formula  symmetry  method  result
Sn3ZnMg4  P4/mmm  r2SCAN meta-GGA  principal EFG component Vzz at the Zn site 0.60 ×10²¹ V/m²; EFG asymmetry parameter η at the Zn site 0.00; magnitude of the Zn quadrupole coupling constant 1.78 MHz; highest nuclear quadrupole resonance frequency of zinc 0.535 MHz
AlGa3Ir2Sc2  Cm  r2SCAN meta-GGA  principal EFG component Vzz at the Al site 2.28 ×10²¹ V/m²; EFG asymmetry parameter η at the Al site 0.20; magnitude of the Al quadrupole coupling constant 8.09 MHz; highest nuclear quadrupole resonance frequency of aluminum 2.41 MHz
Au7Sr2Ge  P-4m2  r2SCAN meta-GGA  principal EFG component Vzz at the Sr site 4.37 ×10²¹ V/m²; EFG asymmetry parameter η at the Sr site 0.15; magnitude of the Sr quadrupole coupling constant 32.2 MHz; highest nuclear quadrupole resonance frequency of strontium 5.36 MHz; principal EFG component Vzz at the Ge site -9.61 ×10²¹ V/m²; EFG asymmetry parameter η at the Ge site 0.00
Sr3Se2S  P-3m1  r²SCAN+rVV10  principal EFG component Vzz at the Se site 0.84 ×10²¹ V/m²; EFG asymmetry parameter η at the Se site 0.00; principal EFG component Vzz at the S site -0.68 ×10²¹ V/m²; EFG asymmetry parameter η at the S site 0.00; magnitude of the S quadrupole coupling constant 1.15 MHz; highest nuclear quadrupole resonance frequency of sulfur 0.574 MHz
InPtSr3  C2/m  r2SCAN meta-GGA  principal EFG component Vzz at the In site -9.20 ×10²¹ V/m²; EFG asymmetry parameter η at the In site 0.48; magnitude of the In quadrupole coupling constant 172 MHz; highest nuclear quadrupole resonance frequency of indium 28.1 MHz
AlCaB3O7  Cmme  r2SCAN meta-GGA  principal EFG component Vzz at the Ca site 3.50 ×10²¹ V/m²; EFG asymmetry parameter η at the Ca site 0.78; magnitude of the Ca quadrupole coupling constant 3.45 MHz; highest nuclear quadrupole resonance frequency of calcium 0.691 MHz; principal EFG component Vzz at the Al site -3.51 ×10²¹ V/m²; EFG asymmetry parameter η at the Al site 0.53
AuCuRhMn  I-4m2  r2SCAN meta-GGA  principal EFG component Vzz at the Cu site -1.69 ×10²¹ V/m²; EFG asymmetry parameter η at the Cu site 0.16; magnitude of the Cu quadrupole coupling constant 8.97 MHz; highest nuclear quadrupole resonance frequency of copper 4.50 MHz
GdRb3P2S8  P21  r²SCAN+rVV10  principal EFG component Vzz at the Gd site -10.0 ×10²¹ V/m²; EFG asymmetry parameter η at the Gd site 0.08; magnitude of the Gd quadrupole coupling constant 308 MHz; highest nuclear quadrupole resonance frequency of gadolinium 154 MHz
Cs4PtTe  P4/mmm  r2SCAN meta-GGA  principal EFG component Vzz at the Cs site -0.77 ×10²¹ V/m²; EFG asymmetry parameter η at the Cs site 0.34; magnitude of the Cs quadrupole coupling constant 0.064 MHz; highest nuclear quadrupole resonance frequency of cesium 0.013 MHz; principal EFG component Vzz at the Te site 0.33 ×10²¹ V/m²; EFG asymmetry parameter η at the Te site 0.00
TcAgLiF6  P-31c  r2SCAN meta-GGA  principal EFG component Vzz at the Tc site 2.15 ×10²¹ V/m²; EFG asymmetry parameter η at the Tc site 0.00; magnitude of the Tc quadrupole coupling constant 6.69 MHz; highest nuclear quadrupole resonance frequency of technetium 1.12 MHz; principal EFG component Vzz at the F site 10.4 ×10²¹ V/m²; EFG asymmetry parameter η at the F site 0.33
YTa2Ru2  I4/mmm  r2SCAN meta-GGA  principal EFG component Vzz at the Ru site -7.63 ×10²¹ V/m²; EFG asymmetry parameter η at the Ru site 0.00; magnitude of the Ru quadrupole coupling constant 84.9 MHz; highest nuclear quadrupole resonance frequency of ruthenium 25.5 MHz
CaB12H12 (calcium dodecahydro-closo-dodecaborate)  C2/c  r2SCAN meta-GGA  principal EFG component Vzz at the Ca site 2.69 ×10²¹ V/m²; EFG asymmetry parameter η at the Ca site 0.06; magnitude of the Ca quadrupole coupling constant 2.65 MHz; highest nuclear quadrupole resonance frequency of calcium 0.568 MHz